Within DFT-r2SCAN, Ba3ScNb2O9 (space group P-3m1) is found to have a bulk modulus of 166 GPa.

NbCe4O10 (space group R-3m) was studied in r2SCAN+U, where its permittivity at 633 nm (ε1) equals 7.3 and its permittivity at 633 nm (ε2) equals 0.13.